Simulation summary

According to MACE-MPA-0 (machine-learned potential), ThCuPO in #129 (-1% equibiaxial strain in (110)) has a strain-induced change in total energy of 2.011 meV atom⁻¹ and an average in-plane normal stress (+ tensile, − compressive) of -2.049 GPa.